{"formula": "orthorhombic Ca3Zn3Al(100) surface", "sg": "No. 63", "case": "outermost layer Ca3Zn3Al, subsurface Ca3Zn3Al", "xc": "DFT (r2SCAN)", "tensile surface stress averaged over directions [N/m]": 1.2}
{"formula": "tetragonal HgCd3Te4", "sg": "No. 115", "case": "point defect Te(Hg)", "xc": "hybrid DFT (HSE06)", "transition level above valence band (+2/+1) [eV]": 0.19, "transition level below conduction band (+2/+1) [eV]": 0.92, "transition level above valence band (+1/0) [eV]": 0.34, "transition level below conduction band (+1/0) [eV]": 0.78, "transition level above valence band (0/-2) [eV]": 1.00, "transition level below conduction band (0/-2) [eV]": 0.12}
{"formula": "monoclinic Y4Al2O9", "xc": "DFT (r2SCAN)", "energy of formation [eV/atom]": -3.70}
{"formula": "orthorhombic La2S3(101) surface", "sg": "No. 62", "case": "outermost layer La (out of LaS), subsurface S (out of LaS) and S, from the bulk band edges", "xc": "hybrid DFT (HSE06)", "ionization energy [eV]": 5.02}
{"formula": "cubic Cd3BeSe4(210) surface", "sg": "No. 215", "case": "outermost layer Se, subsurface CdBe, from the bulk band edges", "xc": "hybrid DFT (HSE06)", "electron affinity [eV]": 4.74}
{"formula": "rhombohedral MgGa2Se2S2", "sg": "No. 166", "case": "point defect Vac(Mg)", "xc": "r2SCAN+rVV10 with HSE06 band edges", "emission width at 300 K (electron capture at charge -1) [eV]": 0.34}
{"formula": "tetragonal Ca2GeSiN4", "sg": "No. 82", "case": "self-trapped hole", "xc": "DFT (r2SCAN)", "trapping energy [eV]": 0.23, "level above valence band [eV]": 0.89, "distortion energy [eV]": 0.66}
{"formula": "monoclinic TiSi2O6(110) surface", "sg": "No. 15", "case": "outermost layer O, subsurface TiO, from the bulk band edges", "xc": "DFT (r2SCAN)", "electron affinity [eV]": 4.04}
{"formula": "CdZn4Te4S", "sg": "Imm2", "case": "Li on Cd's site, in the growth that favours it most", "xc": "r2SCAN+rVV10 with HSE06 band edges", "formation energy with Fermi level at valence band top (charge 0) [eV]": 0.68, "formation energy with Fermi level at valence band top (charge -1) [eV]": 0.73}
{"formula": "Ru2Ge3", "sg": "P-4c2", "case": "(001) surface, ending in 2 Ge over Ru, from the bulk band edges", "xc": "hybrid DFT (HSE06)", "electron affinity [eV]": 3.46}
{"formula": "tetragonal CaAg2Ge2", "sg": "No. 139", "case": "dilute Y solute", "xc": "DFT (r2SCAN)", "remark": "it replaces Ca", "heat of solution at saturation [eV]": 0.08, "change of volume [Å³ per solute atom]": -3.6}
{"formula": "rock-salt SrO(110) surface", "sg": "No. 225", "case": "outermost layer SrO, subsurface SrO", "xc": "DFT (r2SCAN)", "outer atoms move out from slab middle (Sr) [Å]": -0.09, "outer atoms move out from slab middle (O) [Å]": -0.19}
{"formula": "4H-SiC", "sg": "No. 186", "case": "point defect Ca(C), site 2b at 1/3 2/3 0.44", "xc": "r2SCAN with HSE06 band edges", "transition level above valence band (-1/-2) [eV]": 2.84, "transition level below conduction band (-1/-2) [eV]": 0.31}
{"formula": "cubic BaCl2(331) surface", "sg": "No. 225", "case": "outermost layer Cl, subsurface Ba", "xc": "r2SCAN+rVV10", "surface energy [J/m2]": 0.36}
{"formula": "HfO2", "case": "Al diffusing interstitially, polar orthorhombic, q = +3", "xc": "RPA+ on HSE06's orbitals", "remark": "1 of the search's elastic bands or relaxations gave no result, which could hide a lower path; this method missed its lab check", "migration barrier (along [0 0 1]) [eV]": 2.14}
{"formula": "rhombohedral Mn2Co4GaSi(10-11) surface", "sg": "No. 166", "case": "outermost layer half a plane of Ga, subsurface Co", "xc": "DFT (r2SCAN)", "work function [eV]": 4.37}